Calculated properties

PBE+D3(BJ) run on ordered Ge₂Sn₀.₅Si₀.₅N₄ (Pm) (remark: doubtful: it includes the strain energy of another functional's geometry) finished: mixing energy relative to Ge₂SiN₄ and Ge₂SnN₄ in the Pm structure = 28.39 meV per atom